Simulation summary

crystal  space group  case  theory  remark  result
monoclinic KTlCu4Nb2S8  Pm  -  PBEsol  -  mean electronic relative permittivity 6.520; long-wavelength refractive index (mean over directions) 2.553
monoclinic Sr3CaSiGeO8  C2  -  PBEsol  -  mean electronic relative permittivity 3.230; long-wavelength refractive index (mean over directions) 1.797
HfSnTe4  I-4  -  r2SCAN  doubtful  mean electronic relative permittivity 8.925; mean lattice thermal conductivity at 300 K 0.476 W/(m K); lattice thermal conductivity across the c axis at 300 K 0.418 W/(m K); lattice thermal conductivity along the c axis at 300 K 0.591 W/(m K); mean lattice thermal conductivity at 300 K with a single isotope of each element 0.477 W/(m K); long-wavelength refractive index (mean over directions) 2.987
rhombohedral ordered Mg0.5Zn0.5Se  R-3m  -  PBEsol  doubtful  mean electronic relative permittivity 9.153; long-wavelength refractive index (mean over directions) 3.025
NaLi2BN2  I4/mmm  -  PBEsol  -  mean electronic relative permittivity 3.465; long-wavelength refractive index (mean over directions) 1.861; birefringence (extraordinary less ordinary index) 0.251
tetragonal AgMg2GaS4  I-42m  -  r2SCAN+D4  -  mean electronic relative permittivity 4.779; long-wavelength refractive index (mean over directions) 2.186; birefringence (extraordinary less ordinary index) -0.064
orthorhombic BeZnSe2  Pmn21  -  PBEsol  -  mean electronic relative permittivity 6.718; long-wavelength refractive index (mean over directions) 2.592
MgBeSi2As4  I-4  -  PBEsol  doubtful  mean electronic relative permittivity 11.01; long-wavelength refractive index (mean over directions) 3.319
trigonal Na2RhO2F  P-3m1  -  LDA  -  mean electronic relative permittivity 5.002; long-wavelength refractive index (mean over directions) 2.236; birefringence (extraordinary less ordinary index) -0.825
LaScCu2O4  P-3m1  on the lattice of YScCu2O4  r2SCAN  -  mean electronic relative permittivity 5.429; long-wavelength refractive index (mean over directions) 2.330; birefringence (extraordinary less ordinary index) -0.139
CsTlCu2Br3Cl  P1  -1.2% biaxial strain in the (001) plane  r2SCAN+D4  -  mean electronic relative permittivity 3.456; long-wavelength refractive index (mean over directions) 1.859
triclinic In2LuAlSe4S2  P1  -  PBEsol  doubtful  mean electronic relative permittivity 9.971; long-wavelength refractive index (mean over directions) 3.158
monoclinic AuGeTaO5  C2/c  in the unit cell of AgGeTaO5  PBEsol  doubtful  mean electronic relative permittivity 5.702; long-wavelength refractive index (mean over directions) 2.388
CsKWO2F4  Cm  +3% biaxial strain in the (001) plane  PBEsol  -  mean electronic relative permittivity 2.435; long-wavelength refractive index (mean over directions) 1.560
tetragonal Ag2RbPS4  I-42m  -  LDA  -  mean electronic relative permittivity 6.146; long-wavelength refractive index (mean over directions) 2.479; birefringence (extraordinary less ordinary index) -0.159
rhombohedral MgSbO3  R-3  -  LDA  -  mean electronic relative permittivity 5.117; long-wavelength refractive index (mean over directions) 2.262; birefringence (extraordinary less ordinary index) -0.082